{"compound": "Nb", "space_group": "Im-3m", "system": "in tension along [110], other stresses relaxed", "method": "DFT (r2SCAN)", "remark": "the structure may change to another form before the highest stress; past the first instability in r2SCAN", "transverse strain perpendicular to the loading direction and to [001] at 30% tensile strain [%]": -6.9, "transverse strain perpendicular to the loading direction and to [001] at 32.5% tensile strain [%]": -6.9, "transverse strain perpendicular to the loading direction and to [001] at 35% tensile strain [%]": -7.0, "transverse strain perpendicular to the loading direction and to [001] at 37.5% tensile strain [%]": -7.0, "transverse strain perpendicular to the loading direction and to [001] at 40% tensile strain [%]": -7.1, "transverse strain perpendicular to the loading direction and to [001] at 42.5% tensile strain [%]": -7.1}